Computed values

- an O vacancy in amorphous Ga-Zn oxide (Ga:Zn = 5:1), 174-atom sample no. 1: HISS + transition-state theory with r2SCAN prefactors (remark: a learned potential made the glass; not checked against measurements; corrected for the glass's own relaxation; a lower path may be missing) log10 D_eff [cm²/s] (T = 100 °C, EF = CBM, trapping at q = 0) -42.6, log10 D_eff [cm²/s] (T = 200 °C, EF = CBM, trapping at q = 0) -33.9, log10 D_eff [cm²/s] (T = 300 °C, EF = CBM, trapping at q = 0) -28.3, log10 D_eff [cm²/s] (T = 400 °C, EF = CBM, trapping at q = 0) -24.3
- H_i in a-In-Ga-Mg-O (In:Ga:Mg = 1:1:1), structure 2, 154 atoms per cell: HISS + transition-state theory with r2SCAN prefactors (remark: a learned potential made the glass; the activation energy is too high, to judge by measurements on In-Ga-Zn oxides) log10 D_eff [cm²/s] (T = 100 °C, EF = CBM, trapping at q = -1) -18.3, log10 D_eff [cm²/s] (T = 200 °C, EF = CBM, trapping at q = -1) -14.7, log10 D_eff [cm²/s] (T = 300 °C, EF = CBM, trapping at q = -1) -12.4, log10 D_eff [cm²/s] (T = 400 °C, EF = CBM, trapping at q = -1) -10.8